When Cu2CdF8 (I422) is calculated with r2SCAN, the valence-band separation Ev1 − Ev2 is 0.01 eV. When C22H28Br2N4O2PdS2 (P-1) is calculated with r²SCAN+rVV10, the valence-band separation Ev1 − Ev2 is 0.05 eV. We ran r2SCAN on Rb4HfO4 (P-1) and found that its valence-band separation Ev1 − Ev2 is 0.00 eV. We ran r2SCAN on NaTi2V3O12 (R-3c) and found that its valence-band separation Ev1 − Ev2 is 0.08 eV. We ran r²SCAN+rVV10 on Ba2CdP2 (Cmc2_1) and found that its valence-band separation Ev1 − Ev2 is 0.14 eV. We ran r²SCAN+rVV10 on K6GeBr8 (R-3) and found that its valence-band separation Ev1 − Ev2 is 0.49 eV. When Tl2Ag2GeTe4 (Fmm2) is calculated with r²SCAN+rVV10, the valence-band separation Ev1 − Ev2 is 0.25 eV. When Ca4GeSe5 (I4) is calculated with r²SCAN+rVV10, the valence-band separation Ev1 − Ev2 is 0.97 eV. We ran r²SCAN+rVV10 on K2NdP2S7 (P21/c) and found that its valence-band separation Ev1 − Ev2 is 0.00 eV. When Na4CuAgAs2 (C2/m) is calculated with r2SCAN, the valence-band separation Ev1 − Ev2 is 0.14 eV. When BaPm2F8 (C2/m) is calculated with r2SCAN, the valence-band separation Ev1 − Ev2 is 0.08 eV. When NbCl4F (P-1) is calculated with r²SCAN+rVV10, the valence-band separation Ev1 − Ev2 is 0.00 eV.